AsCV$_2$ MAX phase by time-dependent LDA → main peak position of the TDDFT energy-loss function 22.4 eV
In$_4$LuMgPd [No. 123] by GGA-PBEsol → electrical resistivity at 300 K 12 uOhm cm
BeH$_4$N$_2$ [No. 122] by BSE on r2SCAN → Be K-edge linear dichroism 4.9 Mb, BSE depth of the lowest-energy Be K-edge XAS peak below the CBM -3.6 eV
InNa$_5$O$_4$ [No. 59] by HSE → calculated smallest direct band-gap energy E$_g$,dir 3.31 eV
FHLi$_2$O [No. 107] by r2SCAN+rVV10 → E$_{form}$ -2.2 eV atom⁻¹
BrF$_6$NO [No. 146] by HSE → calculated energy band gap 3.5 eV
AlAu [No. 62] by r2SCAN+rVV10 → E$_{form}$ -0.4 eV atom⁻¹ [lab value: AlAu (β): formation enthalpy -77.4 kJ/mol]
antiperovskite BInSc$_3$ [No. 221] by r²SCAN → minimum plasma frequency over all directions 2.81 eV, largest plasma energy ħω_p along any direction 2.81 eV, √⟨v_F²⟩ 2.70 10⁵ m/s, electron mean free path–resistivity product λρ_0 18.7 10⁻¹⁶ Ω m², best-axis ρλ product 18.7 10⁻¹⁶ Ω m², (ρλ)_max (worst axis) 18.7 10⁻¹⁶ Ω m²
Ag$_2$CaMg [No. 123] by r²SCAN → theoretical density 5.40 g/cm³, cohesive energy 2.61 eV atom⁻¹, density of states at the Fermi energy 0.404 per eV per atom
RuSc$_2$Zn$_3$ [No. 166] by r²SCAN → cell volume per atom 16 Å³/atom
FHfN [No. 57] by HSE → E$_{form}$ -2.7 eV atom⁻¹
Al$_2$Ga$_3$Sb$_4$Si [No. 5] by PBEsol, at 300 K with vibrations → vibrationally corrected PBEsol equilibrium volume at room temperature 27.48 Å³/atom
Be3WN4 [I-42m] by DD-r2SCANH with spin-orbit coupling → DD-r²SCANH E$_g$(min. direct) − E$_g$(fundamental) 0.16 eV
Pt$_3$SiY$_4$ [No. 26] by r²SCAN → E$_{form}$ -1.2 eV atom⁻¹
BeF$_8$Na$_{12}$Te$_3$ [No. 217] by r²SCAN → degree of cancellation of the positive thermal expansivity contribution by negative-γ phonon modes at room temperature (r2SCAN meta-GGA) 0.0 %, Young's modulus times the square of the r2SCAN mean linear thermal expansion coefficient at room temperature 54.6 J/(m³ K²)
Cu$_2$Sn$_2$Y [No. 129] by r²SCAN → cell volume per atom 20 Å³/atom
YbCuAs [P63/mmc] by HSE → calculated smallest direct band-gap energy E$_g$,dir 0.95 eV
In$_2$PdTe$_3$ [No. 164] by r²SCAN → Allen-Dynes logarithmic average frequency ω$_{ln}$ calculated with the r2SCAN functional 9.3 meV, r2SCAN London penetration depth λ$_L$ in the clean limit 57 nm, clean-limit coherence length (r2SCAN) 126 nm, superconducting gap variation over the Fermi surface (r2SCAN) 56 %, twice the first moment of the Eliashberg function α²F(ω) in r2SCAN 86 meV²
YPd2Bi [Fm-3m] by GGA-PBE → theoretical density 10.11 g/cm³, energy relative to competing phases 74 meV atom⁻¹, cohesive energy 4.28 eV atom⁻¹, density of states at the Fermi energy 0.32 per eV per atom
O$_{10}$P$_4$ [No. 161] by r²SCAN → ε(0) 3
KScP2O7 [R3m] by r²SCAN → theoretical density 2.61 g/cm³, energy relative to competing phases 39 meV atom⁻¹, cohesive energy 5.70 eV atom⁻¹
AlMo$_2$Si$_5$Tc [No. 107] by r²SCAN → magnetic moment per atom 0.0 Bohr magnetons per atom
BeTaTc$_2$ [No. 225] by r²SCAN → calculated energy band gap 0.0 eV
Al$_2$Te$_5$ [No. 12] by r²SCAN → largest principal effective mass of holes 1.56 mₑ, VB1–VB2 splitting at the VBM 0.49 eV, smallest splitting between the lowest and next conduction bands near the conduction band minimum 0.35 eV, closest approach in energy of the top valence band to the next lower band around the VBM 0.20 eV, mean in-plane m$_e$* (r²SCAN) 0.46 mₑ